Ta₅TiC₆ (Pmmm) was studied in PET-MAD-S 1.6 (machine-learned potential), where its volume equals 10.9 Å³/atom.